Calculated properties

According to rev-vdW-DF2, tetragonal Al5CoRu5Nb in #119 (external pressure of 9 GPa) has a computed energy band gap of 0.00 eV.